rev-vdW-DF2 gives Sn3Cd3Se2Te4 [Cm] (on the lattice of Sn3Ge3Se2Te4) a computed energy band gap of 0.00 eV.
mBJ predicts that SnTiPb2O6 [Fm-3m] has an effective mass of electrons of 0.39 m_0.
WC gives Al4CoPt2 [P4/mmm] a net spin moment of 0.16 μB per atom.
M06-SX gives Pb6S5Se [C2/m] (-1.6% uniaxial strain along [100]) a computed smallest valence-to-conduction band gap at the same k-point of 0.900 eV.
optB86b-vdW predicts that TaNb2Ni2Al7 [Cm] (+3% uniaxial strain along [010], other dimensions held) has a DOS near EF (about ±0.4 eV) of 0.642 states/eV per atom.
r²SCAN gives Tl3ZnAsSe4 [P1] (+0.5% biaxial strain in the (001) plane) a total energy per atom referenced to zero strain of 0.206 meV/atom and a mean in-plane stress (negative in compression) of 0.268 GPa.
HSE06 gives BaSBr [Immm] a computed energy band gap of 3.44 eV.
r²SCAN predicts that In4Al2Ba3 [C2/m] has a DOS near EF (about ±0.2 eV) of 0.462 states/eV per atom, a G_Hill of 21.73 GPa, a Hill Young's modulus EH of 53.95 GPa, a Poisson's ratio (Voigt–Reuss–Hill average) of 0.241, a polycrystalline longitudinal sound velocity of 3.483 km s⁻¹ and a polycrystalline shear wave velocity of 2.034 km s⁻¹.
r²SCAN gives Co2YSb2 [I4/mmm] a net spin moment of 0.36 μB per atom.
HSE06 predicts that Chevrel-phase Mo6NpSe8 (remark: doubtful) has a computed energy band gap of 0.21 eV.
LAK predicts that higher manganese silicide Mn4Si7 (+0.8% uniaxial strain along [001]) has an effective mass of electrons of 1.78 m_0.
r²SCAN predicts that AlMn2B2 MAB phase (-2% uniaxial strain along [001]) has a net spin moment of 0.18 μB per atom.
r2SCAN+D3(BJ) predicts that O1-NiO2 (+3% uniaxial strain along [0001], other dimensions held) has a hole effective mass mh* harmonically averaged over directions of 3.419 m_0, a total energy per atom referenced to zero strain of 0.916 meV/atom and a uniaxial tensile stress (negative in compression) of 0.930 GPa.
PBEsol gives CoTi [Pm-3m] (+1% biaxial strain in the (110) plane) a mean atomic volume of 12.8 Å³/atom.
r²SCAN gives CuAg9 [C2/m] (+1% uniaxial strain along [001]) a mean atomic volume of 16.8 Å³/atom.
HSE06 gives GaB5P6 [P3m1] a computed energy band gap of 0.00 eV.